{"formula": "LiBa₂Rh", "sg": "Fm3̄m", "xc": "r²SCANh", "magnetization M [Bohr magnetons per atom]": 0.00}
{"formula": "Ta₂CN", "sg": "P4/mmm", "xc": "r2SCAN", "E_form [eV/atom]": -0.84}
{"formula": "Fe2MnSb", "sg": "Fm-3m", "xc": "r2SCAN", "E_form [eV/atom]": 0.22}
{"formula": "Tl₃CoCl₅", "sg": "I4/mcm", "xc": "r²SCAN+U", "magnetization M [Bohr magnetons per atom]": 0.00}
{"formula": "HfCrGe", "sg": "Pnma", "xc": "PBE", "largest atomic magnetic moment [μB]": 1.67, "magnetisation μ0M [T]": 0.00, "abs((N_↑ − N_↓)/(N_↑ + N_↓)) at EF [%]": 0.0, "min(E_non-FM) − EFM [meV per magnetic atom]": -19}
{"formula": "ordered RbMgAs₀.₅P₀.₅", "sg": "P4mm", "xc": "HSE06", "computed direct gap Eg^dir [eV]": 2.18}
{"formula": "TlMo3Se3", "sg": "P63/m", "xc": "r²SCAN+rVV10", "magnetization M [Bohr magnetons per atom]": 0.00}
{"formula": "dicalcium aluminate (Ca₂Al₂O₅)", "sg": "Ima2", "xc": "HSE06", "computed direct gap Eg^dir [eV]": 5.30}
{"formula": "MgCd2Tl", "sg": "Fm-3m", "xc": "r2SCAN", "V/N [Å^3/atom]": 24.2}
{"formula": "Ce₂Rh₃Si", "sg": "R3̄m", "xc": "r2SCAN", "E_form [eV/atom]": -0.97}
{"formula": "CrMoO4", "sg": "I41md", "xc": "r²SCAN+U", "ρ_calc [g/cm³]": 5.53, "energy relative to the most stable decomposition products [meV atom⁻¹]": -22}
{"formula": "Cu2PdBr4", "sg": "P4/mcc", "xc": "HSE06", "computed direct gap Eg^dir [eV]": 1.01}
{"formula": "Co2CuBe3", "sg": "P4/mmm", "case": "no spin", "xc": "r2SCAN", "rigidity modulus [GPa]": 126, "elastic modulus [GPa]": 309}
{"formula": "SrMgBiSb", "sg": "Pnma", "xc": "r2SCAN", "E_form [eV/atom]": -0.82}
{"formula": "SrWMoO₇", "sg": "Aem2", "xc": "r2SCAN", "E_form [eV/atom]": -2.51}
{"formula": "Ni₃PtZn₄", "sg": "I4/mmm", "xc": "r2SCAN", "E_form [eV/atom]": -0.35}
{"formula": "NiTi₂S₄", "sg": "Fd3̄m", "xc": "PBEsol", "computed bandgap [eV]": 0.00}
{"formula": "Ti₃V₂Zn₄B₁₀", "sg": "R3m", "xc": "PBE", "E_form [eV/atom]": -0.65}
{"formula": "trilithium heptaphosphide (Li₃P₇)", "sg": "R3c", "xc": "r2SCAN", "ρ_calc [g/cm³]": 1.77, "energy relative to the most stable decomposition products [meV atom⁻¹]": 69, "E_coh [eV/atom]": 3.21}
{"formula": "LiSbSe₂", "sg": "R3̄m", "xc": "HSE06", "computed bandgap [eV]": 1.04}
{"formula": "NbRu₃Sn₂", "sg": "P3̄m1", "xc": "PBE", "ρ_calc [g/cm³]": 10.58, "energy relative to the most stable decomposition products [meV atom⁻¹]": 40, "E_coh [eV/atom]": 5.74, "N(EF) [per eV per atom]": 1.16}
{"formula": "chromium(II) selenide (CrSe)", "sg": "P4₂/mmc", "xc": "r2SCAN", "ρ_calc [g/cm³]": 4.56, "energy relative to the most stable decomposition products [meV atom⁻¹]": 151, "E_coh [eV/atom]": 3.58, "expt.": "CrSe (P63/mmc): density = 6.1 g/cm³"}
{"formula": "TaCoP", "sg": "Pnma", "xc": "PBEsol", "E_form [eV/atom]": -0.94}
{"formula": "CaAs", "sg": "P6̄2m", "xc": "HSE06", "computed direct gap Eg^dir [eV]": 1.58}
{"formula": "CaMnO4H3", "sg": "P-1", "xc": "r²SCAN+U+rVV10", "V/N [Å^3/atom]": 9.2}
{"formula": "Rb₄SnSbI₃", "sg": "P3m1", "xc": "r²SCAN+rVV10", "V/N [Å^3/atom]": 43.6}
{"formula": "Na₂CoO₃", "sg": "Cmcm", "xc": "r2SCAN", "E_form [eV/atom]": -1.40}
{"formula": "LiTlAlF₅", "sg": "Cc", "xc": "r2SCAN", "ρ_calc [g/cm³]": 5.06, "energy relative to the most stable decomposition products [meV atom⁻¹]": 41, "E_coh [eV/atom]": 4.66}
{"formula": "CsCuSCl₅", "sg": "C2/c", "xc": "r²SCAN+rVV10", "remark": "the magnetic order is undecided", "largest atomic magnetic moment [μB]": 0.57, "magnetisation μ0M [T]": 0.00, "min(E_non-FM) − EFM [meV per magnetic atom]": 0.0}
{"formula": "calcium ferrite (CaFe₂O₄)", "sg": "Pna2₁", "xc": "r²SCAN+U", "V/N [Å^3/atom]": 15.2}
{"formula": "Li₃Ba₂Ca", "sg": "P6₃/mmc", "xc": "r2SCAN", "V/N [Å^3/atom]": 40.6}
{"formula": "BaNi₂Ge₂", "sg": "I4/mmm", "xc": "r²SCAN+rVV10", "ρ_calc [g/cm³]": 6.67, "energy relative to the most stable decomposition products [meV atom⁻¹]": 30, "E_coh [eV/atom]": 4.53, "N(EF) [per eV per atom]": 0.53}